r²SCAN+rVV10 run on tetragonal (P42/nmc) Hf0.5Zr0.5O2 with Ge on 6.25% of the cation sites, clamped to the polar phase's (001) plane at -2% biaxial strain, in its own lowest orientation, one quasi-random Hf15Zr15Ge2O64 cell (remark: not checked against measurements) finished: smallest pseudocubic lattice constant = 4.917 Å, second-longest pseudocubic lattice parameter = 5.105 Å, largest of the three pseudocubic cell lengths = 5.172 Å
HSE run on wurtzite GaN (P63mc), As on N's site, net spin 1 μB at charge +1 and 0 μB at charge 0 finished: (+/0) charge transition level above the VBM = 0.41 eV, (+/0) charge transition level below the CBM = 2.80 eV; vs expt.: GaN (P63mc): defect level above the valence band = 0.6 eV (for As, donor-like state, approximate value)
harmonic transition-state theory on r²SCAN+rVV10//rev-vdW-DF2 run on surface reaction CH2CHC* + O* ⟶ CH2CC* + OH* on the Ir(211) slab (remark: the same calculation in rev-vdW-DF2 missed its lab check on barriers) finished: base-10 logarithm of the per-site forward rate constant in s⁻¹ at 200 °C and unit coverages = -4.7, base-10 logarithm of the per-site forward rate constant in s⁻¹ at 300 °C and unit coverages = -1.5, base-10 logarithm of the per-site forward rate constant in s⁻¹ at 400 °C and unit coverages = 0.7, common logarithm of the rate constant of the back reaction in s⁻¹ per site, at 300 °C and unit coverages = -3.3
vdW-DF2 run on PH3/(2×1)-O/W(110) with half a monolayer of threefold-site O, coverage 0.88 × 10¹⁴ cm⁻², molecular state (remark: not checked against measurements; at best metastable, as a reacted form is lower in r2SCAN+rVV10) finished: E_ads (negative for stable adsorption) = -0.70 eV
HSE run on threefold-coordinated Si atom with one dangling bond and three O neighbours, near the interface between SiO2 and Si(110), in the amorphous SiO2, 4.3 Å away from interface 2 (remark: one site in one model; this method missed its lab check) finished: thermodynamic transition level ε(+1/0) relative to the Si valence band maximum = 0.85 eV, energy from the +1/0 defect level up to the conduction band minimum of silicon = 0.28 eV, thermodynamic transition level ε(+1/0) relative to the valence band maximum of amorphous SiO2 = 4.44 eV, conduction band minimum of amorphous SiO2 minus the (+1/0) charge transition level = 3.03 eV
ωB97M-V/SMD//B3LYP-D4 run on aq. H2O2 oxidation of Ge(OH)3-SiH3 (Ge-Si bond, SiGe cluster model), 1 M etchant, +3 explicit H2O, multi-step oxidation (remark: this method missed its lab check; the change with temperature is unreliable; ωB97M-V's barriers for Ge and SiGe are far above those from measured etch rates) finished: Gibbs energy of activation at 80 °C taken as the largest increase from the reactants or any preceding minimum = 96.5 kJ/mol, log10 of the pseudo-first-order Eyring rate constant per bond in s⁻¹ at 80 °C and 1 mol/L etchant = -1.4
HISS run on monoclinic gallium oxide, V_O, O site type: 3 × Ga at mean 1.87 Å, spin polarization 1 μB at q = +1 and 0 μB at q = 0, metastable minimum used for q = +1 (remark: one charge is never the lowest (negative U)) finished: offset ΔQ of the potential energy curve minima for charge states +1 and 0 = 3.58 amu^½ Å, largest atomic displacement between the +1 and 0 charge states = 0.27 Å
PBEsol + a wind-force scattering model run on CoSi (P213), jump of one host Co atom into a neighboring Co vacancy, 2.7 Å jump with fractional vector 0.21, -0.29, 0.5 (remark: the same calculation in r2SCAN missed its lab check; the scattering model may not suit this case; may be far off, as the crystal has few carriers; its sign is often wrong in transition metals) finished: wind effective valence times resistivity, K, with the current parallel to the atomic jump (negative sign for a wind force along the electron flow) = -532 micro-ohm cm
r²SCAN run on amorphous In-Ga-Zn oxide (In:Ga:Zn = 2:2:1), O atom (bonded to 2 In and 1 Ga; 3.99 Å from the defect) at interstitial H (charge +1; as a hydroxyl; nearest metals Zn at 2.3 Å, In at 2.5 Å, Zn at 2.6 Å, In at 2.6 Å and In at 2.8 Å) (remark: such values missed their lab check; a learned potential made the glass) finished: ¹⁷O NMR quadrupolar coupling parameter C_Q = 5.03 MHz, EFG tensor asymmetry = 0.59
r²SCAN+rVV10 run on coherent epitaxial Ti film on Rh(111), 2-ML overlayer (remark: the slab's magnetism may be an artefact) finished: WF = 4.49 eV, shortest interfacial bond length to substrate Rh = 2.64 Å, magnitude of the topmost atomic layer's Hirshfeld magnetic moment per atom (spin only) = 0.98 μ_B, d-band center of the top layer relative to the Fermi level = 1.40 eV
r²SCAN with semicore states run on amorphous In-Ga-Zn-O (In:Ga:Zn = 5:1:6), Zn atom (bonded to 4 O at 1.93 to 2.10 Å), pristine, quenched model 4 (remark: such values missed their lab check; a learned potential made the glass) finished: C_Q (e²qQ/h) of ⁶⁷Zn = 18.7 MHz
rev-vdW-DF2 run on single Ag impurity on a lattice site in the uppermost plane of the stepped (211) surface of Rh (remark: this method missed its lab check on pure metals) finished: Ag_Rh defect formation energy with chemical potentials from solid Ag and solid Rh = -0.42 eV, impurity segregation energy, E(this site) − E(same site type 4.5 Å deep) = -1.57 eV
r²SCAN run on In-Zn-O in the amorphous phase (In:Zn at. ratio 1:2), Zn atom (bonded to 4 O at 1.90 to 2.05 Å), pristine, quenched model 1 (remark: such values missed their lab check; a learned potential made the glass) finished: C_Q (e²qQ/h) of ⁶⁷Zn = -27.8 MHz, EFG tensor asymmetry = 0.76
binary-encounter-Bethe (BEB) theory on Hartree-Fock orbitals with an ωB97M-V threshold run on gaseous HfCl(NMe2)2, name: chlorobis(dimethylamido)hafnium (remark: not checked against measurements; Hartree-Fock's electronic state may differ from DFT's) finished: peak value of the total electron ionisation cross-section Q_ion = 22.9 Å², peak position of the electron-impact ionization cross section = 73 eV
r²SCAN+rVV10 run on perovskite-phase CaTiO3 with Sn occupying 5 of the Ti sites in 8 formula units, single quasirandom atomic arrangement, relaxed to σ_ij = 0 (remark: not checked against measurements) finished: ΔE vs. 0.375 CaTiO3 (perovskite) + 0.625 CaSnO3 (perovskite) = 36.7 meV per formula unit
ωB97M-V/SMD//B3LYP-D4 run on aqueous-phase H3PO4-mediated hydrolysis of the Si–N linkage in hydrogen-rich nitride or polysilazane modeled as the SiH2(NH2)-NHSiH3 cluster, 3 additional explicit H₂O, etchant at 1 mol L⁻¹, associative reaction path (remark: this method missed its lab check) finished: electronic energy change on forming the reactant complex from the isolated reactants = -61.5 kJ/mol, electronic energy of the Si–O bond-forming first transition state with respect to the separated reactants = -68.4 kJ/mol, electronic energy change from the separated reactants to the first intermediate (adduct) = -103.6 kJ/mol, electronic energy ΔE of the second TS (transfer of 2 H) measured from the separated reactants = -63.4 kJ/mol, electronic energy change on forming the second intermediate (an adduct) from the isolated reactants = -116.7 kJ/mol, electronic energy of the third transition state (formation of the Si–O bond) with respect to the isolated reactants = -93.4 kJ/mol
r²SCAN on r²SCAN+rVV10 geometries run on adsorbate-free Ru (0001) facet, Si atom (in SiH; bonded to H, and to 3 Ru of the surface) of the adsorbed product of the step SiH3(NiPr2) → SiH3* + NiPr2*, 0.99 nm⁻² coverage (remark: the product may have lower forms) finished: Bader charge on Si in the ground state = 1.63 e, QTAIM charge of Si in the presence of the core hole, including the hole's charge = 0.51 e, extra electrons in the adsorbate's Bader volumes with the core hole relative to the ground state (overestimate of charge transfer) = 1.82
HSE06 on r²SCAN+rVV10 geometries run on polar orthorhombic (Pca21) HfO2 with Ce on 6.25% of the cation sites, (001) film at -1% biaxial strain, one quasi-random Hf30Ce2O64 cell, uniform polarization reversal through the tetragonal structure finished: calculated band gap (at the transition state) = 4.23 eV
r²SCAN + transition-state theory run on low-density a-InGaZnO4 containing one V_O, ρ = 5.53 g cm⁻³, sample #8, 168 atoms (remark: a learned potential made the glass; not checked against measurements) finished: activation energy E_a for diffusion of the defect with charge +2 between 100 and 400 °C = 1.23 eV, log10 of the diffusion pre-exponential factor D_0 in cm²/s, charge state +2, 100 to 400 °C = -2.0
r²SCAN+rVV10//rev-vdW-DF2 run on dissociation of adsorbed CH3CHNCH3 into CH3CNCH3* and H* on Al-terminated RuAl(100) (remark: not checked against measurements) finished: reaction energy for separately adsorbed reactants and products = 0.06 eV
PBEsol ΔSCF on r²SCAN+rVV10 geometries run on amorphous SiO2 with 4.1 OH groups/nm², surface O atom (bonded to H and Si, and to Mo of the adsorbate; donating an H bond to O; level with the adsorbate-free surface's top heavy atom) beside intact adsorbed MoOCl4, 0.69 nm⁻² coverage (remark: its lab check passed, but had no case like this; one small patch, and a learned potential made the glass; the surface is metastable, as it has a lower form) finished: BE(O 1s) relative to E_vac of the surface prior to adsorption (single-line experimental calibration) = 538.27 eV, E_B(O 1s) − E_B(substrate O 1s) = 0.11 eV
rev-vdW-DF2 run on Al(N(CH3)2)(acac) adsorbed on Al/Ir-terminated IrAl(110), acac: acetylacetonate finished: adsorbate net charge from Bader charge analysis = 0.55 e, Δφ on adsorption at 1.79 nm² per adsorbate = -0.98 eV, highest-frequency harmonic mode of the adsorbate = 3117 1/cm
r²SCAN-D4//ωB97X-D3(BJ) run on gas-phase dissociative ionization e⁻ + Ta(NtBu)Br → Ta(NtBu) + Br⁺ + 2 e⁻ (remark: not checked against measurements; includes a large, rough spin-orbit shift; a ground state's spin is unsure) finished: thermochemical threshold at 0 K = 16.01 eV
PBE0-D3(BJ)//ωB97X-D3(BJ) run on the gas-phase dissociative ionization e⁻ + Ga(NH2) → Ga + NH2⁺ + 2 e⁻ (remark: not checked against measurements) finished: thermochemical threshold at 0 K = 14.67 eV
r²SCAN ΔSCF run on rutile germanium dioxide, N_O-H_i, charge 0, atom: N with 1 H at 1.02 Å, 3 Ge at 1.92 to 1.93 Å and 1 O at 2.49 Å, part of the defect (remark: such values missed their lab check) finished: N 1s binding energy minus that of nitrogen substituting for oxygen in charge state -1 = 2.22 eV, N 1s initial-state CLS vs. N_O (q = -1) = 2.04 eV, final-state component of the N 1s CLS (vs. N_O with q = -1) = 0.18 eV
ωB97X-D3(BJ) run on gaseous In(O2CH)3⁻, doublet, anion of: tris(formato)indium finished: shortest In–O bond length (central atom to ligand) = 2.180 Å, longest In(center)–O(ligand) distance = 2.824 Å, min ∠O-In-O = 51 °, widest O–In–O angle = 144 °
PBEsol + a Boltzmann size-effect model run on PdCd (P4/mmm), averaged over orientations, single crystal with fully diffuse surfaces (remark: not checked against measurements; its bulk resistivity comes from a calculation that missed its lab check) finished: square-wire resistivity at 295 K and 5 nm linewidth = 28.4 micro-ohm cm, square-wire resistivity at 295 K and 10 nm linewidth = 16.0 micro-ohm cm, square-wire resistivity at 295 K and 20 nm linewidth = 9.69 micro-ohm cm, square-wire resistivity at 295 K and 50 nm linewidth = 5.83 micro-ohm cm
r²SCAN+rVV10 run on Mo(110) under a methylated silica monolayer that faces it with 2 metal-bound oxygens and 2 hydroxyl groups per Si8O12 cell, low-k model surface (remark: an idealized interface) finished: shortest Mo···H contact = 2.50 Å, shortest Mo···O contact = 2.17 Å, shortest Mo···Si contact = 3.32 Å, work function including the monolayer's own dipole = 2.62 eV, Bader charge of the monolayer per cell = -1.65 e
r²SCAN on r²SCAN+rVV10 geometries run on GaAs(110) (clean surface), intact adsorbed acetylacetone (enol), 0.74 nm⁻² coverage finished: ΔE_vac (adsorbate-covered minus adsorbate-free surface) = -1.16 eV
optB88-vdW//r²SCAN+rVV10 run on amorphous TiO2 with 4.1 OH/nm², bis(ethylcyclopentadienyl)ruthenium adsorbed on a full inhibitor layer of pyridine (bound by pyridine + H* → C5H6N*; 1.4 per nm²), supercell area of 1.46 nm² (remark: not checked against measurements; one patch of a glass that a learned potential made; the reference layer relaxed to a lower form) finished: molecular E_ads, negative for exothermic adsorption = -1.20 eV
r²SCAN+rVV10 run on RuCp2 adsorbed on bare Pd(111), coverage 0.95 per nm², intact (remark: this method missed its lab check) finished: E_ads (negative for stable adsorption) = -1.27 eV
transition-state theory on HSE06-D3(BJ)//r²SCAN+rVV10 run on β-phase Si3N4(0001) with surface group densities of 6.0 nm⁻² (NH2) and 6.0 nm⁻² (NH), reaction N-H* + Si(nPr)Cl3 → N-Si(nPr)Cl2* + HCl (first ligand exchange), surface supercell of 1.50 nm² (remark: r2SCAN+rVV10 missed its lab check on barriers) finished: log10 of the reaction rate per free site in s⁻¹ from the gas at 1 Torr and 100 °C = -0.6, log10 of the reaction rate per free site in s⁻¹ from the gas at 1 Torr and 200 °C = -0.7, log10 of the reaction rate per free site in s⁻¹ from the gas at 1 Torr and 300 °C = -0.7, log10 of the reaction rate per free site in s⁻¹ from the gas at 1 Torr and 400 °C = -0.7, lg(k/s⁻¹), adsorbed state → TS, at 100 °C = 4.9, lg(k/s⁻¹), adsorbed state → TS, at 200 °C = 6.4